Sr2SnO4 (space group P4_2/ncm, no. 138), uniaxially strained by -1% along [001] / DFT (PBEsol) / volume 14.8 Å³/atom
Ru9Ir (space group P-6m2, no. 187) / DFT (PBEsol) / volume 13.4 Å³/atom
ordered Ba0.25Sr0.75Se0.25Te0.75 (space group Amm2, no. 38) / PET-OMAD-S (machine-learned potential) / volume 35.8 Å³/atom
BeMg2SeTe2 (space group Imm2, no. 44) / SevenNet-0+D3(BJ) (machine-learned potential) / volume 26.5 Å³/atom